With PET-OMAD-S (machine-learned potential), we obtain for L12 NbIr3 a Voigt–Reuss–Hill shear modulus of 191.2 GPa, a Hill-averaged Young's modulus of 474.3 GPa, an elastic constant C11 of 493.6 GPa, an elastic constant C12 of 209.5 GPa, an elastic constant C44 of 233.4 GPa and a Poisson's ratio (Voigt–Reuss–Hill average) of 0.240. With PBEsol, we obtain for MgPbF6 (space group Fm-3m) a Voigt–Reuss–Hill shear modulus of 31.99 GPa, a Hill-averaged Young's modulus of 83.18 GPa, an elastic constant C11 of 171.5 GPa, an elastic constant C12 of 18.25 GPa and an elastic constant C44 of 16.17 GPa.